Computed values

Q: What does RPBE ΔSCF on r2SCAN+rVV10 geometries give for a surface W atom (bonded to 10 W, and to Cl of the adsorbate; level with the adsorbate-free surface's top heavy atom; one of 6 alike) beside the adsorbed product of the step TiCl2* → TiCl* + Cl* (earlier: TiCl4 dissociates at its bond to Cl, then the fragment gives Cl to the face) on clean W(110) (coverage 0.88 per nm²) (remark: its lab check passed, but had no case like this; the product may have lower forms)?
A: The core-level W 4f7/2 binding energy (from the Fermi level, calibrated to one measured line) is 31.26 eV and the core-level W 4f7/2 binding-energy shift (relative to the substrate's own line) is -0.13 eV.